r2SCAN+rVV10 gives InAlP2 (I-42d) a pressure derivative of the average refractive index (dn/dP) of -7.08 10⁻³ per GPa, a max. stress optical coefficient (SOC) of 21.3 per TPa, a max. AOFM for longitudinal acoustic waves of 10.57 10⁻¹⁵ s³/kg and a maximum n⁷p²/(ρv) for Brillouin scattering of 33.0 10⁻⁹ m² s/kg.
r2SCAN+rVV10 predicts that cubic BaCl2 has a pressure derivative of the average refractive index (dn/dP) of 13.72 10⁻³ per GPa, a max. stress optical coefficient (SOC) of 7.10 per TPa, a max. AOFM for longitudinal acoustic waves of 6.39 10⁻¹⁵ s³/kg and a maximum n⁷p²/(ρv) for Brillouin scattering of 154.6 10⁻⁹ m² s/kg.